First-principles data

crystal & symmetry & theory & mean atomic volume [Å³ per atom] \\
\hline
V3NiSb5 & C2/m & r2SCAN+rVV10 & 20 \\